Simulation summary

[r²SCAN] InSiCN (P3m1, no. 156): elastic stiffness coefficient c44 = 77.76 GPa, Poisson's ratio (Voigt–Reuss–Hill average) = 0.251, polycrystalline longitudinal elastic wave velocity v_l = 7.535 km/s, polycrystalline shear wave velocity = 4.347 km/s, elastic-constant Debye temperature T_D = 617.2 K
[WC] Zr2NbRh (P4/mmm, no. 123), Ir_{Rh} center, sublattice concentration 1/8: electronic density of states near the Fermi level (within about 0.4 eV) = 1.001 states/eV per atom
[HSE] Au3In5Sn (Imm2), (010) surface, 13.9 Å film (remark: doubtful: it includes the strain energy of another functional's geometry): surface energy σ = 0.63 J m⁻²
[r2SCAN+D4] ordered Cd0.5Zn0.5I2 (P-4m2, no. 115), V_{I} (q = 0) center (next to 2 Zn), supercell size: 24 atoms, reference: pure elements (remark: doubtful: it includes the strain energy of another functional's geometry): energy of formation = 3.31 eV
[PET-OMat-S (machine-learned potential)] BaSrPdAl (R3m, no. 160): formation enthalpy = -0.46 eV per atom
[r²SCAN] IrNiGe2 (Pmc21), (110) surface, 9.1 Å film: avg. NN distance r_NN = 2.371 Å, film thickness measured between the outermost atomic centers = 7.743 Å, separation of the closest pair of atoms = 2.324 Å
[r2SCAN+rVV10] CoPdP (100) surface (P4/nmm, no. 129), 5.3 Å thick film: electronic density of states near the Fermi level (within about 0.2 eV) = 0.523 states/eV per atom
[LDA] Ba2IrO6 (Fm-3m, no. 225) (remark: doubtful: it includes the strain energy of another functional's geometry): formation enthalpy = -1.95 eV per atom
[r²SCAN] Ir4Rh5 (I4/mmm), (100) surface, 8.1 Å film: WF = 4.57 eV
[TM] MgYAl4 (P-3m1, no. 164), Au_{Mg} center, sublattice concentration 1/6: substitution energy = 0.14 eV
[r²SCAN] cubic BaSnO3 (Pm-3m), W substituting for Ba, 1 in 7 (remark: doubtful: the moment doesn't fit the electron count, so bands are partly filled on this k-mesh): calculated widest gap in the density of states around E_F = 1.379 eV, calculated energy gap between occupied and unoccupied states = 0.000 eV [observed: undoped BaSnO3 (cubic perovskite, Pm-3m): band gap = 3.0 eV (indirect, approximate)]
[optB86b-vdW] CaPt2O4 (P4_2/mmc, no. 131), N_{i} (q = 0) center, 28 atoms/cell: electronic density of states near the Fermi level (within about 0.4 eV) = 0.430 states/eV per atom
[MACE-MPA-0 (machine-learned potential)] LiAlSe2 (Pna2_1, no. 33), V_{Se} (q = 0) center (site 1 of 2), supercell size: 32 atoms, reference: pure elements: energy of formation = 3.37 eV
[N12] ZrRhPdNi (Pmmm), Au substituting for Rh, 1 in 8 (remark: doubtful): total spin moment per cell = 0.001 μ_B
[GGA-PBEsol] ZrTiGeSi3 (100) surface (C2, no. 5), 6.5 Å thick film: WF = 4.15 eV
[TASK] CaIrSn (100) surface (P4/nmm, no. 129), 11.0 Å thick film: electronic density of states near the Fermi level (within about 0.2 eV) = 0.420 states/eV per atom